Simulation summary

Formula & Space group & Method & Remark & Result \\
\hline
Al4GaInN6 & Cm, no. 8 & PBEsol & - & Voigt–Reuss–Hill shear modulus 100.4 GPa; Young's modulus (Voigt–Reuss–Hill average) 255.2 GPa; Poisson's ratio (Voigt–Reuss–Hill average) 0.271; Vickers hardness (empirical model) 15.16 GPa; longitudinal wave speed c_L in a polycrystal 8.348 km s⁻¹ \\
Sr2CuZnN & P4/mmm & MACE-MPA-0 (machine-learned potential) & - & Voigt–Reuss–Hill shear modulus 23.64 GPa; Young's modulus (Voigt–Reuss–Hill average) 59.80 GPa; single-crystal elastic constant C11 78.89 GPa; single-crystal elastic constant C12 12.25 GPa; single-crystal elastic constant C13 22.13 GPa; single-crystal elastic constant C33 121.9 GPa \\
Li2RbF3 & Immm, no. 71 & SevenNet-l3i5 (machine-learned potential) & - & Voigt–Reuss–Hill shear modulus 16.02 GPa; Young's modulus (Voigt–Reuss–Hill average) 42.62 GPa; Poisson's ratio (Voigt–Reuss–Hill average) 0.330 \\
SnPbSi6 & P-42m & PET-OMAD-S (machine-learned potential) & - & Voigt–Reuss–Hill shear modulus 31.65 GPa; Young's modulus (Voigt–Reuss–Hill average) 82.35 GPa; single-crystal elastic constant C11 97.83 GPa; single-crystal elastic constant C12 57.41 GPa; single-crystal elastic constant C13 52.61 GPa; single-crystal elastic constant C33 99.25 GPa \\
BaAgBiTe3 & P21/m & PET-MAD-S 1.6 (machine-learned potential) & - & Voigt–Reuss–Hill shear modulus 16.58 GPa; Young's modulus (Voigt–Reuss–Hill average) 42.29 GPa; Poisson's ratio (Voigt–Reuss–Hill average) 0.276; longitudinal wave speed c_L in a polycrystal 2.840 km s⁻¹; transverse elastic wave velocity in the polycrystal 1.581 km s⁻¹; θ_D from the mean sound velocity 160.3 K \\
PtAgCu2 & I4/mmm & EAM (force field) & - & Voigt–Reuss–Hill shear modulus 44.87 GPa; Young's modulus (Voigt–Reuss–Hill average) 121.8 GPa; single-crystal elastic constant C11 193.6 GPa; single-crystal elastic constant C12 111.0 GPa; single-crystal elastic constant C13 131.0 GPa; single-crystal elastic constant C33 151.9 GPa \\
YLaIn4 & F-43m, no. 216 & PET-OMAD-S (machine-learned potential) & - & Voigt–Reuss–Hill shear modulus 31.40 GPa; Young's modulus (Voigt–Reuss–Hill average) 80.31 GPa; single-crystal elastic constant C11 106.8 GPa; single-crystal elastic constant C12 37.37 GPa; single-crystal elastic constant C44 29.36 GPa; Poisson's ratio (Voigt–Reuss–Hill average) 0.279 \\
CoBaSiO6 & P312, no. 149 & PBEsol & not the ground state & Voigt–Reuss–Hill shear modulus 44.10 GPa; Young's modulus (Voigt–Reuss–Hill average) 117.0 GPa; single-crystal elastic constant C11 211.7 GPa; single-crystal elastic constant C12 104.9 GPa; single-crystal elastic constant C13 64.98 GPa; single-crystal elastic constant C33 146.9 GPa \\